DFT results

1. pyrite-type PdSb₂, (1 1 1) surface, Sb termination above 4 Pd and, on the other side, 3 Sb termination above 3 Sb: DFT-r2SCAN average surface energy 0.86 J/m2, average tensile surface stress (τ11 + τ22)/2 0.7 N/m
2. NbMn2 in P63/mmc, (10-11) surface, ending in 2 Mn over Mn and, on the other side, ending in Nb over NbMn: DFT-r2SCAN average surface energy 2.39 J/m2, average tensile surface stress (τ11 + τ22)/2 0.7 N/m
3. MgAl₂SiN₄ in I4̄2m, (1 1 0) surface, MgSiN₂ termination above N and, on the other side, N termination above 2 Al: DFT-r2SCAN average surface energy 2.37 J/m2, energy of occupied surface states above the valence band maximum 0.60 eV, average tensile surface stress (τ11 + τ22)/2 -0.4 N/m
4. CoPd7 in I4/mmm, (001) surface, ending in 2 Pd over 2 Pd and CoPd and, on the other side, ending in 2 Pd over CoPd: DFT-r2SCAN average surface energy 1.62 J/m2, average tensile surface stress (τ11 + τ22)/2 1.7 N/m
5. AuNbS2 in P-6m2, (10-11) surface, ending in Au over S and, on the other side, ending in Nb over S: DFT-r2SCAN average surface energy 1.27 J/m2, average tensile surface stress (τ11 + τ22)/2 0.7 N/m
6. CoIn₂ in P1̄, (0 1 0) surface, In termination above Co and, on the other side, In termination above In, In and 2 Co: DFT-r2SCAN average surface energy 0.78 J/m2, average tensile surface stress (τ11 + τ22)/2 1.9 N/m
7. Ti8CN4 in R-3m, (10-11) surface, ending in 2 N over 4 Ti and, on the other side, ending in 4 Ti over CN2: DFT-r2SCAN average surface energy 2.99 J/m2, average tensile surface stress (τ11 + τ22)/2 0.0 N/m
8. Y₃Pd₃InAl₂ in Amm2, (1 3 1) surface, Al termination above Pd and, on the other side, 2 Pd termination above 2 Y: DFT-r2SCAN average surface energy 1.22 J/m2, average tensile surface stress (τ11 + τ22)/2 1.2 N/m
9. Eu₂Rh₅B₄ in Fmmm, (1 1 1) surface, Rh termination above Eu and, on the other side, Eu termination above B: DFT-r2SCAN average surface energy 1.93 J/m2, average tensile surface stress (τ11 + τ22)/2 1.6 N/m
10. HfZr₃O₈ in P1, (1̄ 1 1) surface, a half layer of O termination above O and O and, on the other side, a half layer of O termination above 2 O: DFT-r2SCAN average surface energy 1.35 J/m2, average tensile surface stress (τ11 + τ22)/2 4.2 N/m
11. Nb₄Co₄Si₇ in I4/mmm, (1 1 0) surface, a half layer of Si termination above Si and, on the other side, a half layer of Si termination above 2 Si and Nb: DFT-r2SCAN average surface energy 2.41 J/m2, average tensile surface stress (τ11 + τ22)/2 2.0 N/m
12. L12 NbZn₃, (1 0 0) surface, 2 Zn termination above NbZn and, on the other side, NbZn termination above 2 Zn: DFT-r2SCAN average surface energy 2.01 J/m2, average tensile surface stress (τ11 + τ22)/2 0.2 N/m
13. Ba₂Cu₃O₄Cl₂ in I4/mmm, (1 0 1) surface, Cu termination above Ba and, on the other side, Ba termination above O₂Cl: DFT-r2SCAN average surface energy 0.88 J/m2, average tensile surface stress (τ11 + τ22)/2 -0.2 N/m
14. hexagonal MnNiGe in P6₃/mmc, (0001) surface, Mn termination above NiGe and, on the other side, NiGe termination above Mn: DFT-r2SCAN average surface energy 1.26 J/m2, average tensile surface stress (τ11 + τ22)/2 1.3 N/m
15. Y5Mg4Al in P4/mmm, (100) surface, ending in Mg4Al over 5 Y and, on the other side, ending in 5 Y over Mg4Al: DFT-r2SCAN average surface energy 1.11 J/m2, average tensile surface stress (τ11 + τ22)/2 1.3 N/m
16. 2H-CaGe₂, (0001) surface, Ge termination above Ge and Ca and, on the other side, Ca termination above Ge: DFT-r2SCAN average surface energy 1.21 J/m2, average tensile surface stress (τ11 + τ22)/2 0.0 N/m
17. CaW₂O₆ in Pmn2₁, (1 0 0) surface, 2 O termination above 2 W and, on the other side, CaO₂ termination above 2 O: DFT-r2SCAN average surface energy 1.28 J/m2, average tensile surface stress (τ11 + τ22)/2 0.5 N/m
18. AgCuPSe₄ in I4̄, (1 0 1) surface, Se termination above Ag and, on the other side, Se termination above Cu: r²SCAN+rVV10 average surface energy 0.32 J/m2, average tensile surface stress (τ11 + τ22)/2 -0.1 N/m
19. γ′-Fe₄N in Pm3̄m, (1 1 0) surface, Fe₂N termination above 2 Fe and, on the other side, 2 Fe termination above Fe₂N: DFT-r2SCAN average surface energy 2.13 J/m2, average tensile surface stress (τ11 + τ22)/2 0.4 N/m
20. Ag3Ga2AlSe6 in I-4, (110) surface, ending in 3 Se over Ag3GaAl2 and, on the other side, ending in 3 Se over Ag3Ga3: DFT-r2SCAN average surface energy 0.37 J/m2, average tensile surface stress (τ11 + τ22)/2 0.7 N/m
21. FeNi3 in C2/m, (20-1) surface, ending in Fe over Ni and, on the other side, ending in Ni over Ni and Ni: DFT-r2SCAN average surface energy 2.49 J/m2, average tensile surface stress (τ11 + τ22)/2 1.9 N/m
22. Mn₃V(PO₄)₆ in R3, (101̄1) surface, a half layer of O termination above O and Mn and, on the other side, a half layer of O termination above O and PO: DFT-r2SCAN average surface energy 1.06 J/m2, average tensile surface stress (τ11 + τ22)/2 0.3 N/m
23. SrAuZn3 in I4mm, (112) surface, ending in Au over SrZn2 and, on the other side, ending in Zn over SrZn2: DFT-r2SCAN average surface energy 0.77 J/m2, average tensile surface stress (τ11 + τ22)/2 0.7 N/m
24. La₂RuIr₃P₄ in P4̄m2, (0 0 1) surface, a half layer of La termination above Ir and, on the other side, a half layer of La termination above P: DFT-r2SCAN average surface energy 1.56 J/m2, average tensile surface stress (τ11 + τ22)/2 1.7 N/m
25. HgZnS₂ in Pmc2₁, (1 0 0) surface, HgS termination above ZnS and, on the other side, ZnS termination above HgS: DFT-r2SCAN average surface energy 0.32 J/m2, average tensile surface stress (τ11 + τ22)/2 0.2 N/m
26. Li₉Al₄Sn₅ in P3̄m1, (101̄1) surface, a half layer of Sn termination above Li and, on the other side, a half layer of Sn termination above Li and Li: DFT-r2SCAN average surface energy 0.50 J/m2, average tensile surface stress (τ11 + τ22)/2 1.4 N/m
27. Sr5V3O12(O2) in P63/m, (10-10) surface, ending in SrO2 (out of Sr2O2) over O and, on the other side, ending in Sr (out of Sr2O2) over O: DFT-r2SCAN average surface energy 0.85 J/m2, average tensile surface stress (τ11 + τ22)/2 0.0 N/m
28. ScMgCo₄ in F4̄3m, (1 0 0) surface, Mg termination above 2 Co and, on the other side, 2 Co termination above Sc: DFT-r2SCAN average surface energy 2.13 J/m2, average tensile surface stress (τ11 + τ22)/2 2.0 N/m
29. CrTaF6 in I4/mmm, (101) surface, ending in 2 F over F and, on the other side, ending in Cr over 2 F: DFT-r2SCAN average surface energy 0.35 J/m2, average tensile surface stress (τ11 + τ22)/2 0.4 N/m
30. CaY₅Se₆ in C2/m, (0 0 1) surface, CaY₂ termination above 3 Se and, on the other side, 3 Se termination above 3 Y: DFT-r2SCAN average surface energy 1.03 J/m2, average tensile surface stress (τ11 + τ22)/2 0.3 N/m
31. CdIn4P4Se in R3m, (01-120) surface, ending in CdIn4P4Se over CdIn4P4Se: r²SCAN+rVV10 average surface energy 0.77 J/m2, average tensile surface stress (τ11 + τ22)/2 0.4 N/m
32. Ti₈C₅ in R3̄m, (011̄2) surface, Ti₄C₃ termination above Ti₄C₂ and, on the other side, Ti₄C₂ termination above Ti₄C₃: DFT-r2SCAN average surface energy 2.08 J/m2, average tensile surface stress (τ11 + τ22)/2 2.2 N/m